First-principles data

Crystal; System; Theory; Remark; Mean bond length of NH2 with 2 nearest-neighbour cations at the face of higher vacuum energy [angstrom]; Mean q_Bader of NH2 bound to 2 cations (face with higher E_vac) [e]; Mean bond distance from O to its 2 nearest-neighbor cations at the surface where the vacuum level is higher [angstrom]; Average net Bader charge of O with 2 cation neighbors at the face with the higher E_vac [e]; Mean bond distance from O to its 3 nearest-neighbor cations at the surface where the vacuum level is higher [angstrom]; Average net Bader charge of O with 3 cation neighbors at the face with the higher E_vac [e]
substrate-free ZrO2 film 6 cation layers thick, cut parallel to the (001) plane of the tetragonal P42/nmc crystal; indexed on a 3.6 × 3.6 × 5.2 Å cell, with 1 NH3 taken up on each face per 26 Å² cell; r2SCAN+rVV10; "not checked against measurements; the film left that phase as it relaxed, and what it became depends on the search; sensitive to the arrangement of H"; 2.26; -0.57; 2.01; -1.26; 2.16; -1.36